We ran py-sc-fermi, on r2SCAN's energies with HSE06's band edges on alpha-bismuth pyrostannate (Cc, No. 9) (put: donor, on: anion, density: saturated, kelvin: 300, level: hse06-edges) (remark: or more) and found that its E_C − E_F at 300 K is 0.90 eV.